First-principles data

Crystal	Symmetry	Functional	Result
K3NpO4(OH)2·2H2O	P21/c	HSE	ε_∞ 2.58; refraction index 1.61; refractive index anisotropy (Δn) 0.057; reflectance in the transparent region below the gap 0.054; electronic part of the polarisability (α_el) 18.0 Å³ per formula unit
Gd1 Ni1 O2	C2/m	PBEsol+U	ε_∞ 4.99; phonon contribution to the static permittivity 6.67; refraction index 2.23; refractive index anisotropy (Δn) 0.192; reflectance in the transparent region below the gap 0.146; electronic part of the polarisability (α_el) 8.63 Å³ per formula unit
Al1 Ni2 Sb1 Zr2	I-42d	r²SCAN	ε_∞ 20.2; phonon contribution to the static permittivity 5.79; refraction index 4.49; refractive index anisotropy (Δn) 0.005; reflectance in the transparent region below the gap 0.404; electronic part of the polarisability (α_el) 22.6 Å³ per formula unit
Ag2MgSiSe3S	Cm	HSE	ε_∞ 5.62; refraction index 2.37; refractive index anisotropy (Δn) 0.134; reflectance in the transparent region below the gap 0.165; electronic part of the polarisability (α_el) 28.1 Å³ per formula unit